Computed values

Crystal & Space group & Theory & Result \\
\hline
Cs3Bi & Fm-3m & r2SCAN+rVV10 & electron effective mass m* 0.18 m0 \\
triclinic C$_{13}$H$_{9}$CuN$_{3}$O$_{3}$S$_{2}$ & P$\bar{1}$, #2 & r2SCAN+rVV10 & d$_{NN}$(C–H) 1.08 angstrom; d$_{NN}$(C–N) 1.17 angstrom; d$_{NN}$(C–C) 1.39 angstrom; d$_{NN}$(O–S) 1.45 angstrom; d$_{NN}$(C–S) 1.62 angstrom; d$_{NN}$(Cu–N) 1.91 angstrom \\
orthorhombic Zn$_{10}$Pd$_{2}$Sc & Fmmm, #69 & DFT (r2SCAN) & dip position in the reflection spectrum 510 nm; dip reflectivity R$_{dip}$ 55 % \\
tetragonal GaOsSc$_{2}$ & P4/mmm, #123 & DFT (r2SCAN) & calculated band gap 0.00 eV \\
hexagonal Co$_{6}$LaSi$_{6}$ & P6/mmm, #191 & DFT (r2SCAN) & unscreened plasma energy of the conduction electrons 3.51 eV; minimum unscreened ħω_p over polarizations 1.85 eV; energy of the lowest plasmon mode 16.78 eV; solar absorptance of an opaque sample 47 %; luminous transmittance T$_{lum}$ for a 10 nm thin film 32 %; hyperbolic bandwidth 0.38 eV \\
monoclinic C$_{13}$H$_{12}$ClN$_{3}$O$_{4}$ & C2/c, #15 & r2SCAN+rVV10 & d$_{NN}$(H–N) 1.01 angstrom; d$_{NN}$(C–H) 1.08 angstrom; d$_{NN}$(C–N) 1.35 angstrom; d$_{NN}$(C–C) 1.36 angstrom; d$_{NN}$(O–Cl) 1.45 angstrom \\
monoclinic CrMgF$_{5}$ & P2$_{1}$/c, #14 & r2SCAN+U & V$_{zz}$ at the Mg nucleus 2.12 ×10²¹ V/m²; Mg quadrupolar asymmetry parameter η$_{Q}$ 0.95; absolute value of the nuclear quadrupole coupling constant of magnesium 10.2 MHz; frequency of the uppermost Mg NQR line 2.72 MHz; V$_{zz}$ at the Cr nucleus 4.54 ×10²¹ V/m²; Cr quadrupolar asymmetry parameter η$_{Q}$ 0.12 \\
MgNiPdZn & F-43m & DFT (r2SCAN) & formation energy -0.38 eV per atom \\
tetragonal Rh$_{8}$Hf & I4/mmm, #139 & DFT (r2SCAN) & d$_{NN}$(Rh–Rh) 2.70 angstrom; d$_{NN}$(Hf–Rh) 2.74 angstrom \\
Rh2PdAl3 & P4/mmm & DFT (r2SCAN) & ω$_{p}$ 5.29 eV; square root of the mean-square Fermi velocity 6.94 ×10⁵ m/s; ρλ 14.0 ×10⁻¹⁶ Ω m²; lowest Drude plasma frequency 4.44 eV; maximum Drude plasma frequency 6.68 eV; ρλ along the most favorable axis 9.68 ×10⁻¹⁶ Ω m² \\
RuAsTe & P21 & DFT (r2SCAN) & electron effective mass m* 1.50 m0 \\
orthorhombic Pd$_{3}$RuLa$_{4}$ & Pmm2, #25 & DFT (r2SCAN) & average QTAIM atomic volume of La 23.1 Å^3; average QTAIM atomic volume of Ru 25.9 Å^3; average QTAIM atomic volume of Pd 27.2 Å^3 \\